Calculated properties

| compound | symmetry | case | functional | remark | result |
|---|---|---|---|---|---|
| hydroxylated m-ZrO₂(1̄11) with 4.5 bridging OH/nm² | - | reaction O-H* + Hf(NMe2)4 → O-Hf(NMe2)3* + HNMe2 (Hf(NMe2)4 = tetrakis(dimethylamido)hafnium) at a full inhibitor layer of butanethiol (bound by BuSH + OH* → C4H9S* + H2O; 3.0 per nm²), 10 Pa gas pressure, 1.33 nm² cell | transition-state theory on r²SCAN+rVV10 | not checked against measurements; with estimated vibrations | log10 of the net rate per site in s⁻¹ at 150 °C, ignoring competing reactions -11.8; log10 of the net rate per site in s⁻¹ at 250 °C, ignoring competing reactions -11.2; log10 of the net rate per site in s⁻¹ at 350 °C, ignoring competing reactions -10.7 |
| the aqueous equilibrium [CrCl4(H2O)2]⁻ + Cl⁻ ⇌ [CrCl5(H2O)]²⁻ + H2O | - | - | ωB97M-V/SMD//B3LYP-D4 with no outer waters | this method missed its lab check; the method's mean absolute error on like measurements is 8.1 log units | log K for binding at 25 °C 0.3; standard Gibbs free energy change for the reaction at 25 °C -1.8 kJ/mol |
| gas-phase formation of SiHCl₂CH₃ and AlH(CH₃)₂ from SiH₂Cl₂ and Al(CH₃)₃ via ligand exchange | - | - | transition-state theory with Eckart tunneling on CCSD(T)//ωB97X-D3(BJ) | not checked against measurements | log10 k_HPL at 100 °C (k in cm³/molecule/s) -25.5; log10 k_HPL at 200 °C (k in cm³/molecule/s) -23.3; log10 k_HPL at 300 °C (k in cm³/molecule/s) -21.9; log10 k_HPL at 400 °C (k in cm³/molecule/s) -20.8 |
| OH on Al-terminated Al₃Ta(110) | - | - | rev-vdW-DF2 | - | minimum adsorbate–surface O–Al distance 1.92 Å; intramolecular O–H bond length of the adsorbed species 0.98 Å |
| gaseous CrS2⁻ | - | anion of: chromium disulfide | ωB97M-V//ωB97X-D3(BJ) | spin-contaminated | spin multiplicity of the ground state 4 |
| a-SiO₂ (4.1 OH/nm²) | - | reaction O-H* + Ru(EtCp)2 → O-Ru(EtCp)* + EtCpH (Ru(EtCp)2 = bis(ethylcyclopentadienyl)ruthenium) at a full inhibitor layer of butanoic acid (bound by nPrCOOH + OH* → C4H7O2* + H2O; 3.4 per nm²), less one molecule per cell,, 1.45 nm² supercell | HSE06-D3(BJ)//r²SCAN+rVV10 | not checked against measurements; an unconfirmed saddle; one patch of a glass that a learned potential made; the slab has a lower form | transition-state energy relative to the separated reactants 1.38 eV; Ea from the adsorbed state 2.17 eV |
| amorphous InZnO_x (In/Zn = 1/3) | - | Zn atom (bonded to 4 O; 3.45 Å from the defect) at interstitial H (charge -1; as a hydroxyl; nearest metals Zn at 2.3 Å, Zn at 2.3 Å, Zn at 2.4 Å, Zn at 2.5 Å and Zn at 2.7 Å) | r²SCAN | such values missed their lab check; a learned potential made the glass; it may ionize in a larger cell; metals trap two of the electrons, and in HSE06 such forms are almost never as stable as charge +1; includes a lasting rearrangement of the glass | nuclear quadrupole coupling constant C_Q of ⁶⁷Zn 15.9 MHz; electric field gradient asymmetry parameter 0.49 |
| a 6-atom Ir cluster on β-Si3N4(10-10) with 4.5 NH2 and 4.5 NH per nm² | - | lowest form found, unreacted with the surface | rev-vdW-DF2 | the same calculation in r2SCAN+rVV10 missed its lab check; may include a change of the surface itself; an atom lies within the surface; rests on an intact structure that is metastable against reacting with the surface | ΔE of fission into supported clusters of size 4 and 2 3.76 eV |
| w-aluminum nitride | - | Au diffusing interstitially, path: the lowest for long-range travel within one plane, charge -1 | r²SCAN | a rival form or path lies close; not checked against measurements | migration volume ΔVm = ∂Em/∂P 2.7 Å3; biaxial strain sensitivity of the activation energy for migration, (001) plane, tension positive -34 meV/%; minimum strain derivative of the migration barrier over orientations, uniaxial stress along [100] (tensile strain positive) -35 meV/%; highest change in migration barrier per unit tensile strain over all orientations, uniaxial stress along [100] 24 meV/% |
| Ni(CH2CHCH2)Cp adsorbed on Ni/Si-terminated NiSi(111) precovered with 13.0 Si per nm² | - | surface cell area 1.16 nm² | RPBE//rev-vdW-DF2 | the same calculation in rev-vdW-DF2 missed its lab check on clean surfaces | formation energy (against Ni(CH2CHCH2)Cp(g)) 0.35 eV |
| a free-standing (100) film of 6 cation layers cut from monoclinic (P21/c) HfO2 | - | with 1 H2O taken up on each face per 27 Å² cell | HSE06 on r²SCAN+rVV10 geometries | the same calculation in r2SCAN+rVV10 missed its lab check | specific surface energy (mean of both faces, relative to the crystal and free H2O at 0 K) 0.77 J m⁻²; E_ads per H₂O on the clean slab (negative if exothermic) -1.785 eV |
| Ag | Fm-3m | free-standing 3.08 nm thick (111) film, 13 atomic layers, 300 K, current along [10-1] | PBEsol on rescaled r²SCAN geometries | not checked against measurements | ballistic electrical conductance per unit transverse length 36.0 G₀/nm; ballistic Landauer conductance per cross-sectional area G/A 0.918 ×10¹⁵ S/m²; bulk-normalized ballistic conductance per area 0.992; CRTA conductivity divided by the bulk value at identical τ 0.939 |
| amorphous InGaZnO4 | - | one He atom, at one cell's lowest site, centred 1.87 Å from the nearest atom of the undisturbed glass, closest contact He to O 2.38 Å | rev-vdW-DF2 on r²SCAN+rVV10 geometries | not checked against measurements; a learned potential made the glass; bonds of the glass change | incorporation energy E_inc (free-gas reference, negative means bound) 0.51 eV |
| a (001) superlattice of rutile TiO2 and HfO2 | - | 3 and 1 cation planes in turn, stress-free, space group Imma, the ideal rutile cell's axes a ≤ b | PBEsol on r²SCAN+rVV10 geometries | not checked against measurements | avg. Ti Born effective charge (BEC, aa component) 5.81 e; average Born effective charge of Ti along the b axis 5.81 e; mean titanium Born dynamical charge along c 6.99 e; avg. Hf Born effective charge (BEC, aa component) 5.71 e; average Born effective charge of Hf along the b axis 5.71 e; mean hafnium Born dynamical charge along c 7.04 e |
| orthorhombic LaRhZn | Pnma, no. 62 | r2SCAN-optimized geometry with lattice parameters b < a < c | r²SCAN + SOC + Boltzmann transport with a constant mean free path | not checked against measurements | transverse orbital magnetoresistance Δρ/ρ at Bλ = 100 T nm (averaged over three axes) 4.8 %; transverse orbital magnetoresistance Δρ/ρ at Bλ = 1000 T nm (averaged over three axes) 99 %; longitudinal Lorentz-force magnetoresistance Δρ/ρ0 (three-axis mean, B × mean free path = 100 T nm) 1.3 %; longitudinal Lorentz-force magnetoresistance Δρ/ρ0 (three-axis mean, B × mean free path = 1000 T nm) 19 % |
| GaAs (F-43m) with Sn on 1.56% of the Ga sites (3.4×10²⁰ cm⁻³) | - | periodic array of neutral dopants, at the undoped r2SCAN lattice, no spin-orbit coupling | r²SCAN | not checked against measurements | energy of the L valley above the CBM (undoped) 0.410 eV; doping-induced shift of the L valley relative to the conduction band edge -0.004 eV |
| bare W(110) | - | Si2Cl6 adsorbed on a full inhibitor layer of aniline (bound by aniline → C6H6N* + ½ H2; 2.0 per nm²), less one molecule per cell,, 1.48 nm² cell | transition-state theory on rev-vdW-DF2//r²SCAN+rVV10 | not checked against measurements; a better pose may have been missed; with estimated vibrations | Arrhenius desorption activation energy of the intact molecule at 400 °C 0.53 eV; log10(k_des/s⁻¹) for molecular desorption at 250 °C 11.8; log10(k_des/s⁻¹) for molecular desorption at 400 °C 12.9 |
| reaction of adsorbed Al(CH₃)₂Cl₂ with adsorbed Ti(CH₃)Cl₂ to give adsorbed Ti(CH₃)₂Cl₂ and adsorbed Al(CH₃)Cl₂ on Al-terminated γ-TiAl(110) | - | - | r²SCAN+rVV10//rev-vdW-DF2 | the same calculation in rev-vdW-DF2 missed its lab check; the energy of spin polarization is rev-vdW-DF2's; only an estimate, as no saddle converged; the slab's lower magnetic state isn't used | Ea relative to separately adsorbed reactants 0.74 eV |
| activated complex in the gas-phase reaction between CH₃CH₂OH and SiH(OSiH₃)₃ yielding H₂ and Si(OSiH₃)₃(OCH₂CH₃) | - | singlet path; second reactant: a molecular model of a hydride; surface modeled: silica | ωB97X-D3(BJ) | - | imaginary frequency magnitude 1069 cm^-1; internuclear distance R(H–Si) of the additional bond between the two reactant fragments 1.98 Å; H-Si MBO (additional reactant–reactant bond) 0.15; sum of Hirshfeld atomic charges Σq over the fragment from reactant 1 0.22 e |
| gas-phase dissociative ionization e⁻ + SnMe3(iPr) → SnMe3⁺ + iPr + 2 e⁻ | - | - | PBE0-D3(BJ)//ωB97X-D3(BJ) | not checked against measurements | thermodynamic energy threshold E_thr at 0 K 8.80 eV |
| zinc-blende indium phosphide | - | Zr_In, defects of charge +1 at 1 × 10²⁰ cm⁻³, no scattering by free electrons or holes | HSE06 (partly with r²SCAN force constants) + T-matrix and Boltzmann transport | the same calculation in r2SCAN missed its lab check on dopants that give free carriers; the defect's scattering is probably a little low | κL at 200 K 45.7 W/(m K); κL at 400 K 26.1 W/(m K); κL at 600 K 18.1 W/(m K) |
| amorphous oxide with a metal composition of In:Ga:Zn = 1:4:1 | - | O atom (neighbours Ga at 1.89 Å (which has 4 O), Ga at 1.98 Å (4 O), Ga at 1.98 Å (4 O), In at 2.57 Å (5 O); 2.51 Å from the defect) at an O vacancy (charge +2; the missing O was bonded to 2 In and 1 Ga; nearest metals Ga at 2.2 Å, In at 2.5 Å, In at 2.6 Å, Ga at 3.1 Å and In at 3.4 Å) | HSE06 on r²SCAN geometries | such values missed their lab check; a learned potential made the glass | C_Q(¹⁷O) 3.63 MHz; electric field gradient asymmetry parameter 0.50 |
| 2H-tungsten diselenide | P6₃/mmc, no. 194 | Mg_W | r²SCAN+rVV10 | - | net atomic charge of Mg from Bader analysis, defect charge state 0 1.67 e; net atomic charge of Mg from Bader analysis, defect charge state -1 1.67 e; net atomic charge of Mg from Bader analysis, defect charge state -2 1.67 e |
| TiN | Fm-3m | interstitial S, S takes a site of N and pushes that atom out, under 1 bar of S2, if no compound forms | RPBE on rescaled r²SCAN geometries | not checked against measurements; the small cell strains the interstitial, raising its energy | log10 of the sulfur solubility (atoms per host atom) at 100 °C -92.9; log10 of the sulfur solubility (atoms per host atom) at 400 °C -53.5; log10 of the sulfur solubility (atoms per host atom) at 800 °C -35.2 |